DFT results

Bi₆TeO₁₂ in R-3 by r²SCAN+rVV10 → formation energy -1.34 eV/atom
pyrite-type SnO2 in Pa-3 by r2SCAN → formation energy -1.77 eV/atom [experiment: SnO2 (tetragonal, P42/mnm): formation enthalpy -2.006 eV/atom (298 K)]
Ca₃PbS₄ in I-43m by r2SCAN → formation energy -2.00 eV/atom
Hf₂Ir₂SnTe in P-4m2 by r²SCAN+rVV10 → formation energy -0.93 eV/atom